Calculations on ThCr2Si2-type KNi2Se2 in I4/mmm with r²SCAN yield a shear modulus of 25.3 GPa, a Young's modulus of 63.8 GPa, a Poisson ratio of 0.26, a density of 5.18 g/cm³, a hydrostatic bulk modulus of 43.2 GPa and a universal anisotropy index of 0.35.
Calculations on F6InKRb2 in Fm-3m with r²SCAN yield a shear modulus of 14.0 GPa, a Young's modulus of 37.5 GPa, a Poisson ratio of 0.34, a density of 3.84 g/cm³, a hydrostatic bulk modulus of 38.5 GPa and a universal anisotropy index of 4.6.
Calculations on CHF2KO4S2 in P21/c with r2SCAN+rVV10 yield a shear modulus of 10.9 GPa, a Young's modulus of 28.1 GPa, a Poisson ratio of 0.29, a density of 2.44 g/cm³, a hydrostatic bulk modulus of 21.6 GPa and a universal anisotropy index of 0.61.
With r2SCAN+rVV10, we obtain for Nb2S11Tl4 in P-1 a shear modulus of 7.5 GPa, a Young's modulus of 20.2 GPa, a Poisson ratio of 0.35, a density of 5.22 g/cm³, a hydrostatic bulk modulus of 22.5 GPa and a universal anisotropy index of 3.0.